DFT results

| formula | symmetry | case | method | remark | result |
|---|---|---|---|---|---|
| clean (10-10) surface of β-Si3N4 | - | O atom (bonded to C, and to Si of the surface) of intact adsorbed acetic acid, θ = 0.76 nm⁻² | r2SCAN+rVV10 | at best metastable, as a reacted form is lower; a bond of the surface opens | length of the O–C bond 1.50 Å; adsorbate–surface O–Si bond length 1.64 Å; height z (z = 0 at the top heavy atom of the adsorbate-free surface) 2.0 Å |
| elemental silicon | Fd-3m | interstitial Ge at the perfect 60° dislocation, Burgers vector 1/2⟨110⟩, line along ⟨110⟩, glide plane (111), core structure: glide set, with a 5/7 ring and its core atoms paired along the line, one defect per 15.4 Å of line | HSE06 on r2SCAN geometries | the same calculation in r2SCAN missed its lab check | defect–dislocation binding energy at midgap EF, q = 0 at the core and q = +2 in the bulk, positive for attraction 2.33 eV; dislocation binding energy of the defect with charge 0, positive if attractive 2.43 eV |